Simulation summary

TaNi2Al3 [P4/mmm, tetragonal] / r2SCAN / length of lattice vector a: 2.864 Å / c: 9.720 Å / ρ: 7.901 g/cm³ / mean NN distance: 2.534 Å / average bond length from Al to its 4 closest atoms: 2.472 Å
Pb5SnSSe5 [P1, triclinic], neutral vacant selenium site (Va_Se) (site 2 of 5), 36-atom cell / HSE06 (remark: doubtful: the cells may differ in a second way, such as a distortion that only some of them made, so their differences needn't come from the stated change) / calculated largest spacing between adjacent energy levels near the Fermi level: 0.644 eV / calculated highest occupied to lowest unoccupied eigenvalue gap: 0.644 eV